DFT results

wurtzite MnO
functional: r²SCAN+U
bulk modulus: 118 GPa
measured: MnO (Fm-3m): bulk modulus = 146.7 GPa (300 K, isothermal)

YTi$_{4}$N$_{6}$ (C2, No. 5)
functional: r2SCAN meta-GGA
bulk modulus: 174 GPa